With r2SCAN + T-matrix and Boltzmann transport, we obtain for Cd substituting for Al (Cd<sub>Al</sub>) in α-aluminium oxide (charge state -1, free-carrier scattering neglected, defect concentration 1 × 10²⁰ cm⁻³, T = 300 K, RTA) (remark: this method missed its lab check on dopants that give free carriers; the defect's scattering is probably a little low; may not be converged in the phonon mesh) a frequency below which phonons carry 50% of the heat of 5.3 THz and a phonon MFP at 50% thermal conductivity accumulation of 34 nm.
With HSE06 (partly with r2SCAN force constants) + T-matrix and Boltzmann transport, we obtain for Hf substituting for Si (Hf<sub>Si</sub>) in β-silicon nitride (charge state 0, defect concentration 1×10²⁰ cm⁻³, T = 300 K, within the RTA) (remark: the same calculation in r2SCAN missed its lab check; this method makes the pure crystal's conductivity far too high) a frequency below which phonons carry 50% of the heat of 5.9 THz and a phonon MFP at 50% thermal conductivity accumulation of 36 nm.
With PBEsol (partly with r2SCAN force constants) + T-matrix and Boltzmann transport, we obtain for Hf substituting for C (Hf<sub>C</sub>) in 3C-silicon carbide in No. 216 (1×10²⁰ cm⁻³ neutral defects, hafnium relaxed off-site into a vacancy–interstitial-like configuration, at 300 K in the relaxation time approximation) (remark: the same calculation in r2SCAN missed its lab check; may not be converged in the phonon mesh; from a small supercell, whose images affect the defect strongly) a frequency below which phonons carry 50% of the heat of 3.9 THz and a phonon MFP at 50% thermal conductivity accumulation of 180 nm.
With r2SCAN + T-matrix and Boltzmann transport, we obtain for C substituting for O (C<sub>O</sub>) in bixbyite indium sesquioxide (q = +4, C relaxed off-site to a vacancy–interstitial-like geometry, no electron–phonon scattering, defect density 1e20 cm⁻³, T = 300 K, relaxation time approximation) (remark: this method missed its lab check on dopants that give free carriers; the defect's scattering is probably a little low; the change in the bonds probably reaches beyond the atoms calculated; rough, as an atom is too loosely held to be harmonic) a frequency below which phonons carry 50% of the heat of 1.2 THz and a phonon MFP at 50% thermal conductivity accumulation of 160 nm.
With PBEsol (partly with r2SCAN force constants) + T-matrix and Boltzmann transport, we obtain for In substituting for Mg (In<sub>Mg</sub>) in MgO (magnesia) in No. 225 (charge state +1, free-carrier scattering neglected, defect concentration 1 × 10²⁰ cm⁻³, T = 300 K, RTA) (remark: the same calculation in r2SCAN missed its lab check on dopants that give free carriers; the defect's scattering is probably a little low) a frequency below which phonons carry 50% of the heat of 6.7 THz and a phonon MFP at 50% thermal conductivity accumulation of 22 nm.
With HSE06 (partly with r2SCAN force constants) + T-matrix and Boltzmann transport, we obtain for Cl substituting for N (Cl<sub>N</sub>) in cubic boron nitride (charge state +2, free-carrier scattering neglected, defect concentration 1 × 10²⁰ cm⁻³, T = 300 K, RTA) (remark: the same calculation in r2SCAN missed its lab check on dopants that give free carriers; the defect's scattering is probably a little low; from a small supercell, whose images affect the defect strongly) a frequency below which phonons carry 50% of the heat of 6.6 THz and a phonon MFP at 50% thermal conductivity accumulation of 520 nm.
Calculations on a substitutional Cr atom (Cr<sub>C</sub>) in diamond (carbon) (charge state 0, 2 unpaired spins, defect concentration 1e20 cm⁻³, at 300 K in the relaxation time approximation) with r2SCAN + T-matrix and Boltzmann transport (remark: this method missed its lab check; leaves out scattering by the defect's spin or reorientation) yield a frequency below which phonons carry 50% of the heat of 5.9 THz and a phonon MFP at 50% thermal conductivity accumulation of 330 nm.
Calculations on Pt on Al's site in wurtzite AlN in P63mc (charge -3, Pt relaxed off the site, no free-carrier scattering, 1e20 defects/cm³, 300 K, relaxation-time approximation) with HSE06 (partly with r2SCAN force constants) + T-matrix and Boltzmann transport (remark: the same calculation in r2SCAN missed its lab check on dopants that give free carriers; the defect's scattering is probably a little low) yield a frequency below which phonons carry 50% of the heat of 6.0 THz and a phonon MFP at 50% thermal conductivity accumulation of 42 nm.
Calculations on Nb substituting for Ga (Nb<sub>Ga</sub>) in ZnInGaO<sub>4</sub> (indium gallium zinc oxide) in No. 160 (ordered cell, defect charge +2, defect density 1e20 cm⁻³, relaxation time approximation at 300 K, scattering by free carriers not included) with r2SCAN + T-matrix and Boltzmann transport (remark: this method missed its lab check on dopants that give free carriers; the defect's scattering is probably a little low; the real, disordered material conducts heat much less well) yield a frequency below which phonons carry 50% of the heat of 1.6 THz and a phonon MFP at 50% thermal conductivity accumulation of 230 nm.
Calculations on Mg substituting for Si (Mg<sub>Si</sub>) in zinc-blende GeSi in No. 216 (ordered cell, defect charge -2, defect density 1e20 cm⁻³, relaxation time approximation at 300 K, scattering by free carriers not included) with HSE06 (partly with r2SCAN force constants) + T-matrix and Boltzmann transport (remark: the same calculation in r2SCAN missed its lab check on dopants that give free carriers; the change in the bonds probably reaches beyond the atoms calculated; the real, disordered material conducts heat much less well) yield a frequency below which phonons carry 50% of the heat of 1.4 THz and a phonon MFP at 50% thermal conductivity accumulation of 840 nm.
With HSE06 (partly with r2SCAN force constants) + T-matrix and Boltzmann transport, we obtain for Cu on In's site in zinc-blende InP in F-43m (charge -2, no free-carrier scattering, 1e20 defects/cm³, 300 K, relaxation-time approximation) (remark: the same calculation in r2SCAN missed its lab check on dopants that give free carriers; the defect's scattering is probably a little low; the change in the bonds probably reaches beyond the atoms calculated) a frequency below which phonons carry 50% of the heat of 1.4 THz and a phonon MFP at 50% thermal conductivity accumulation of 580 nm.